With DFT-HSE06, we obtain for PbZrF6 (#51) a calculated E_g of 5.78 eV.
With DFT-r2SCAN, we obtain for K2Cu3FeS4 (P42/nnm) a density ρ of 3.88 g/cm^3, an energy relative to competing phases of -37 meV atom⁻¹ and an E_coh of 3.80 eV per atom.
Calculations on Ag2MgTe2 (#164) with DFT-r2SCAN yield a magnetic moment per atom of 0.00 Bohr magnetons per atom.
With r2SCANh, we obtain for CsSnVSe4 (#4) a r2SCANh band gap of 1.81 eV.
With DFT-r2SCAN, we obtain for NaPrTiO4 (#26) a volume of 12.7 Å³ per atom.
Calculations on LiScPdIn (#216) with DFT-PBE yield a magnetic moment per atom of 0.00 Bohr magnetons per atom.
With DFT-r2SCAN, we obtain for SrIrGe3 (#107) a density ρ of 8.16 g/cm^3, an energy relative to competing phases of -44 meV atom⁻¹, an E_coh of 4.69 eV per atom and an electronic density of states at the Fermi level N(E_F) of 0.32 per eV per atom.
Calculations on TmPtGa (#189) with DFT-PBE (remark: 4f moments left out) yield a magnetic moment per atom of 0.00 Bohr magnetons per atom.